First-principles data

a-InGaZnO4 (cooling rate 3 K/ps), Ga atom (bonded to 5 O; 2.31 Å from the defect) at an O vacancy holding two H (charge 0; as two H on metals; the missing O was bonded to 3 In and 1 Zn; nearest metals Zn at 1.9 Å, In at 2.2 Å, In at 2.2 Å, In at 2.3 Å and Ga at 3.1 Å); LAK on r2SCAN geometries (remark: such values missed their lab check; a learned potential made the glass); quadrupole interaction constant C_Q of the ⁷¹Ga nucleus: 18.5 MHz
W(110) with 0.9×10¹⁴ cm⁻² Br adsorbed on the terrace, etch step *WBr3 + *Br → WBr4(g) (the W is an adatom, and takes Br from the terrace), 1.13 nm² cell; rev-vdW-DF2//r2SCAN+rVV10 (remark: not checked against measurements; the initial surface has a lower form); reaction energy to the most stable adsorbed product state found: 0.25 eV
Li2CdPb (space group F-43m), r2SCAN structure; r2SCAN+SOC + Boltzmann transport with a constant mean free path (remark: the same calculation in r2SCAN missed its lab check; the lattice has imaginary phonons at 295 K in one or more functionals); Hall carrier concentration nH at 295 K (from the magnitude of the mean RH): 0.147 ×10²² cm⁻³; μH/λ at 295 K (mean free path λ in nm): 6.81 cm²/(V s)
the gas-phase reaction GaI3 + H2S → GaI2(SH) + HI; r2SCAN-D4//PBE0-D3(BJ) (remark: not checked against measurements; the saddle lies below the separated products; the barrier from the reactants' complex may be much higher); apparent enthalpy barrier of the single step at 298 K, relative to infinitely separated reactants: 19.8 kJ mol⁻¹
clean Si(111)-2×2 with adatoms, gain peak (mostly the symmetric B-H stretch of BH3 bonded to Si) in the infrared difference spectrum (after less before, reacting groups only, field normal to the surface, 20 cm-1 line width) of the step B2H6(g) → BH3* + BH3(g) (at an adatom and the nearest rest atom (bare Si and bare Si)), 1.5 nm² cell; r2SCAN+rVV10 (remark: not checked against measurements; this method's intensities are noisy on Si and Ge, and weak ones by twofold or more; the product may have lower forms); infrared intensity per cell of a single line as high as the gain peak: 17 km/mol
CH2C(C)O adsorbed on Ru(10-11); optB88-vdW//rev-vdW-DF2 (remark: the same calculation in rev-vdW-DF2 missed its lab check); energy of formation from CH4(g), H2O(g) and H2(g): 2.61 eV
clean (110) facet of Mo, Mo(CO)6 adsorbed on a full inhibitor layer of benzenethiol (bound by PhSH → C6H5* + S* + ½ H2; 2.0 per nm²), 1.54 nm² cell, gas at 10 Pa; transition-state theory on r2SCAN+rVV10 (remark: not checked against measurements; with estimated vibrations); log10 of the equilibrium fractional coverage by the intact molecule at 250 °C, ignoring reactions: -8.4
reaction H2* → 2 H* on Al/Ni-terminated NiAl(110) precovered with 8.5 O per nm², 0.94 nm² cell; optB88-vdW//rev-vdW-DF2 (remark: the same calculation in rev-vdW-DF2 missed its lab check on clean surfaces' barriers); activation energy from the adsorbed reactant: 0.55 eV; reverse reaction barrier with respect to separately adsorbed products: 0.34 eV; apparent activation barrier, referenced to the gas-phase reactant: 0.45 eV; transition-state destabilization relative to the clean surface, both energies referenced to the gas (positive = less stable): 0.17 eV